DFT results

Calculations on BaNiRhZn (space group No. 160) with r²SCAN yield an absorption of a small sphere in water (400 to 700 nm) of 17 μm²/μm³ and an absorption of a small sphere in water (700 to 1350 nm) of 6.1 μm²/μm³.

Calculations on Rh₅Cu₂GaB₂ (space group No. 127) with r²SCAN yield an absorption of a small sphere in water (400 to 700 nm) of 17 μm²/μm³ and an absorption of a small sphere in water (700 to 1350 nm) of 6.1 μm²/μm³.

With r²SCAN, we obtain for SrCuAs2 (space group P4/nmm) an absorption of a small sphere in water (400 to 700 nm) of 30 μm²/μm³ and an absorption of a small sphere in water (700 to 1350 nm) of 2.2 μm²/μm³.

Calculations on CuGa₂ (space group No. 140) with r²SCAN yield an absorption of a small sphere in water (400 to 700 nm) of 7.0 μm²/μm³ and an absorption of a small sphere in water (700 to 1350 nm) of 2.2 μm²/μm³.

With r²SCAN, we obtain for EuPb (space group No. 123) an absorption of a small sphere in water (400 to 700 nm) of 21 μm²/μm³ and an absorption of a small sphere in water (700 to 1350 nm) of 6.0 μm²/μm³.

With r²SCAN, we obtain for Pd₃PtZn (space group No. 15) an absorption of a small sphere in water (400 to 700 nm) of 16 μm²/μm³ and an absorption of a small sphere in water (700 to 1350 nm) of 3.4 μm²/μm³.

With r²SCAN, we obtain for Mg₃AgGa₄ (space group No. 71) an absorption of a small sphere in water (400 to 700 nm) of 8.9 μm²/μm³ and an absorption of a small sphere in water (700 to 1350 nm) of 2.0 μm²/μm³.

Calculations on CaGaAl (space group No. 62) with r²SCAN yield an absorption of a small sphere in water (400 to 700 nm) of 9.9 μm²/μm³ and an absorption of a small sphere in water (700 to 1350 nm) of 4.1 μm²/μm³.